First-principles data

DD-PBE0 on HSE06 geometries run on gallium mononitride, Fe_Ga–H_i center, charge 0, spin 2, about Cs symmetry, nucleus: Ga with 4 N at 1.93 to 1.95 Å, 3.24 Å from the atom with the most spin, mean of 2 alike finished: e²qQ/h for ⁶⁹Ga = -3.24 MHz, spin density integrated over the atom's Voronoi cell = 0.010 electrons
PBEsol on HSE06 geometries run on beta-gallium sesquioxide, C_O–H_i center, charge 0, spin 1/2, on the O site with 3 Ga at a mean 1.91 Å, about Cs symmetry, nucleus: Ga with 4 O at 1.83 to 1.87 Å, 3.51 Å from the atom with the most spin, mean of 2 alike (remark: this charge is never the stable one; the sign means little, as η is near 1) finished: e²qQ/h for ⁶⁹Ga = 13.3 MHz